Calculated properties

Formula; System; Method; Remark; ¹⁷O QCC (C_Q) [MHz]
amorphous 1:4:1 indium-gallium-zinc oxide; "O atom (bonded to 3 Ga; 2.32 Å from the defect) at interstitial H (charge -1; as H on metal; nearest metals Ga at 1.6 Å, Ga at 1.8 Å, Zn at 2.8 Å, Ga at 3.1 Å and In at 3.2 Å)"; LAK on r2SCAN geometries; "such values missed their lab check; a learned potential made the glass; usually not the lowest form at this charge"; 5.74